Calculated properties

LAK predicts that KLaTe2 (R-3m) has a ΔE_f of -1.70 eV atom⁻¹. PBE+D3(BJ) gives rock salt AgCl (Fm-3m) (at 2 GPa) a directionally averaged hole effective mass (harmonic mean) of 0.666 m0. MACE-MPA-0+D3(BJ) (machine-learned potential) gives rock salt MgSe (at 4.5 GPa) an average volume per atom of 18.8 Å³/atom. LDA gives AlB2N2P (I-4m2) (ε_[100] = -2.4%, uniaxial) a directionally averaged hole effective mass (harmonic mean) of 0.336 m0, an E_strain of 7.676 meV/atom and a uniaxial stress σ (positive in tension) of -11.24 GPa.